Calculated properties

Formula & Space group & Functional & Bare intraband plasma frequency ħω_p [eV] & Minimum unscreened plasma energy over polarizations [eV] & First (lowest) plasmon energy [eV] & Plasmonic figure of merit −ε′/ε″ at 633 nm & Solar absorptance at zero transmittance [%] & VLT (10 nm film) [%] \\
\hline
La2NiAuC & P4/mmm & DFT-r2SCAN & 4.39 & 3.94 & 10.35 & 0.14 & 44 & 34 \\
Zn2Pd6P & P-62m & DFT-r2SCAN & 4.46 & 4.20 & 14.99 & 0.32 & 37 & 32 \\